crystal & case & method & remark & density of states within about 0.4 eV of the Fermi level [states/eV per atom] \\
\hline
D019 Ni3Sn & Cd atom occupying a Sn lattice site (CdSn), substituted fraction x = 1/6 & PBE & doubtful & 0.828 \\